First-principles data

| formula | space group | system | method | remark | result |
|---|---|---|---|---|---|
| CaNi4Sn6 | I-42m | (001) surface, 9.4 Å film | DFT-PBEsol | - | average DOS within approximately ±0.2 eV of the Fermi level 0.520 states/eV per atom |
| cubic Ta₃V(110) surface | Fm3̄m | 4.5 Å film | DFT-PBEsol | - | average DOS within approximately ±0.2 eV of the Fermi level 1.544 states/eV per atom |
| CrN | I4/m | - | rMS-RPBEl | - | average DOS within approximately ±0.2 eV of the Fermi level 0.800 states/eV per atom |
| cubic RhPtNiGa(110) surface | F4̄3m | 8.4 Å film | N12 | - | average DOS within approximately ±0.2 eV of the Fermi level 1.149 states/eV per atom; spin polarization around the Fermi energy -49.72 %; largest local magnetic moment (spin contribution) 0.572 μB |
| Hf3RhCo2Al3 | - | (10-10) film, about 12 Å thick (on the ordered crystal's own axes), with Zr for the outermost Hf | DFT-PBEsol | - | average DOS within approximately ±0.2 eV of the Fermi level 0.775 states/eV per atom |
| orthorhombic NbVN₂(100) surface | Imm2 | 5.7 Å film | DFT-PBEsol | - | average DOS within approximately ±0.2 eV of the Fermi level 0.496 states/eV per atom; spin polarization around the Fermi energy 14.41 % |
| L12 VCo₃(111) surface | - | 4.0 Å film | PBEsol+SOC | doubtful | average DOS within approximately ±0.2 eV of the Fermi level 0.981 states/eV per atom; largest local magnetic moment (spin contribution) 1.161 μB; max. abs. orbital moment on a single atom 0.048 μB |
| hexagonal Au₂Ag₇ | P6̄2m | - | r²SCAN+SOC | - | average DOS within approximately ±0.2 eV of the Fermi level 0.242 states/eV per atom |
| trigonal tantalum hemicarbide (Ta₂C) | P3̄1m | - | DFT (r2SCAN) | - | average DOS within approximately ±0.2 eV of the Fermi level 0.329 states/eV per atom |
| monoclinic Sb₂CrS₆ | C2/m | - | DFT (LDA) | - | average DOS within approximately ±0.2 eV of the Fermi level 0.336 states/eV per atom; spin polarization around the Fermi energy -32.84 %; largest local magnetic moment (spin contribution) 2.478 μB |
| orthorhombic TaSn₂(100) surface | Fddd | 8.4 Å film | r²SCAN+D3(BJ)-ATM | - | average DOS within approximately ±0.2 eV of the Fermi level 0.595 states/eV per atom |
| tetragonal Ta₈Ru(110) surface | I4/mmm | 13.8 Å film | DFT (r2SCAN) | - | average DOS within approximately ±0.2 eV of the Fermi level 0.944 states/eV per atom |
| BaGa₅ | - | (101̄0)-oriented film, about 8 Å thick, with Pt for the outermost Ga | DFT-PBEsol | doubtful | average DOS within approximately ±0.2 eV of the Fermi level 0.495 states/eV per atom |
| SrCuPtGe2 | I-4m2 | - | r²SCAN+SOC | - | average DOS within approximately ±0.2 eV of the Fermi level 0.457 states/eV per atom |
| orthorhombic CoSn₄(010) surface | Ccce | 11.5 Å film | DFT-PBEsol | doubtful | average DOS within approximately ±0.2 eV of the Fermi level 0.477 states/eV per atom |
| tetragonal YbPb | P4/mmm | - | MVS | doubtful | average DOS within approximately ±0.2 eV of the Fermi level 0.311 states/eV per atom; mean magnitude of the group velocity on the Fermi surface 11.51 10⁵ m/s |
| monoclinic AgCu₉(100) surface | C2/m | 12.1 Å film | DFT (r2SCAN) | - | average DOS within approximately ±0.2 eV of the Fermi level 0.312 states/eV per atom |
| orthorhombic SrAuSn₂ | Cmcm | - | BLYP | doubtful | average DOS within approximately ±0.2 eV of the Fermi level 0.321 states/eV per atom |
| tetragonal BaFe₂Si₂(101) surface | I4/mmm | 11.4 Å film | HISS | - | average DOS within approximately ±0.2 eV of the Fermi level 0.273 states/eV per atom; spin polarization around the Fermi energy 45.88 %; largest local magnetic moment (spin contribution) 2.950 μB |
| tetragonal Y₃Au₂Zn(110) surface | P4/mmm | 10.1 Å film | r²SCAN+SOC | - | average DOS within approximately ±0.2 eV of the Fermi level 0.678 states/eV per atom |
| orthorhombic HfZr₃N₂(010) surface | Amm2 | 11.4 Å film | hybrid DFT (HSE06) | - | average DOS within approximately ±0.2 eV of the Fermi level 0.424 states/eV per atom |
| BaZnGe | P63/mmc | - | DFT-PBEsol | - | average DOS within approximately ±0.2 eV of the Fermi level 0.305 states/eV per atom |
| monoclinic Ca₂AgCu₂(010) surface | C2/c | 11.1 Å film | DFT (LDA) | - | average DOS within approximately ±0.2 eV of the Fermi level 0.525 states/eV per atom |
| orthorhombic Ca₂ScO₃ | Immm | - | DFT-PBEsol | - | average DOS within approximately ±0.2 eV of the Fermi level 0.257 states/eV per atom; G_VRH 95.45 GPa; Hill Young's modulus EH 232.7 GPa; Poisson's ratio (Voigt–Reuss–Hill average) 0.219; vL (polycrystal) 8.277 km/s; speed of sound (shear waves, polycrystal) 4.966 km/s |
| Ge2Te3 | R-3m | (11-20) surface, 8.1 Å film | mBEEF | - | average DOS within approximately ±0.2 eV of the Fermi level 0.250 states/eV per atom |
| rhombohedral Cr₂Pd₂C | R3̄m | - | HSEsol | - | average DOS within approximately ±0.2 eV of the Fermi level 0.676 states/eV per atom |
| HfZr2Ga2 | P4/mbm | (100) surface, 3.6 Å film | v2-sregTM | - | average DOS within approximately ±0.2 eV of the Fermi level 1.800 states/eV per atom |
| Ti2TaW2Mo4 | C2/m | (100) surface, 19.1 Å film | DFT (r2SCAN) | - | average DOS within approximately ±0.2 eV of the Fermi level 0.801 states/eV per atom |
| tetragonal Zr₄ZnGa(101) surface | P4/mcc | 6.1 Å film | DFT (r2SCAN) | - | average DOS within approximately ±0.2 eV of the Fermi level 1.104 states/eV per atom |
| tetragonal YMn₂Ge₂(100) surface | I4/mmm | 7.8 Å film | DFT (r2SCAN) | - | average DOS within approximately ±0.2 eV of the Fermi level 0.462 states/eV per atom; spin polarization around the Fermi energy -27.82 %; largest local magnetic moment (spin contribution) 4.012 μB |
| tetragonal Zr₅FeZn₄ | P4/mmm | - | WC | - | average DOS within approximately ±0.2 eV of the Fermi level 0.468 states/eV per atom; spin polarization around the Fermi energy 8.32 %; largest local magnetic moment (spin contribution) 1.156 μB |
| Mg8Au3Sn2 | Cmmm | (010) surface, 13.7 Å film | optB88-vdW | - | average DOS within approximately ±0.2 eV of the Fermi level 0.476 states/eV per atom |